PBE+D3(BJ) run on W2S3Se [Pm], ultrathin sheet, 2 layers (remark: doubtful) finished: E_vac − E_CBM = 3.63 eV
DFT-PBE run on Bi2O2Se [I4/mmm], (101) surface, 3.7 Å film finished: E_vac − E_CBM = 3.44 eV